Simulation summary

WMo (Fd-3m), (111) surface, 3.6 Å film / r2SCAN meta-GGA / specific surface energy 3.7 J/m^2
Pd4AgSn (C2/m), (100) slab, t_film = 16.8 Å / r2SCAN+D3(BJ) / specific surface energy 1.9 J/m^2
FeRhNi2 (I4/mmm), (100) slab, t_film = 5.3 Å / HSE12s (remark: doubtful: it includes the strain energy of another functional's geometry) / specific surface energy 1.6 J/m^2
MgPb2S2Se (P3m1), (11-20) slab, t_film = 8.1 Å / r2SCAN meta-GGA / specific surface energy 0.3 J/m^2
Y5Cu4Al (P4/mmm), (110) slab, t_film = 9.7 Å / HSE06 hybrid DFT (remark: doubtful: it includes the strain energy of another functional's geometry) / specific surface energy 1.2 J/m^2
IrNi5Zn4 (P4/mmm), (101) slab, t_film = 7.8 Å / HSE06 hybrid DFT (remark: doubtful: it includes the strain energy of another functional's geometry) / specific surface energy 1.9 J/m^2
AgCu3 (P4/mmm), (110) slab, t_film = 9.5 Å / HSE12 (remark: doubtful: it includes the strain energy of another functional's geometry) / specific surface energy 1.1 J/m^2
BaWFeP2 (I-4m2), (100) slab, t_film = 5.8 Å / PET-OMat-S (machine-learned potential) / specific surface energy 1.3 J/m^2
RbWCl6 (R-3m), (11-20) slab, t_film = 14.2 Å / PET-MAD-S 1.6 (machine-learned potential) / specific surface energy 0.1 J/m^2
Pb3CdSnTe5 (Cm), (010) slab, t_film = 9.0 Å / WC (remark: doubtful: it includes the strain energy of another functional's geometry) / specific surface energy 0.4 J/m^2
Sc4IrNi2 (R-3m), (0001) slab, t_film = 7.2 Å / DFT-LDA (remark: doubtful: it includes the strain energy of another functional's geometry) / specific surface energy 1.2 J/m^2
TiVO4 (P2_1/m), (010) slab, t_film = 11.0 Å / mBEEF (remark: doubtful: it includes the strain energy of another functional's geometry) / specific surface energy 0.4 J/m^2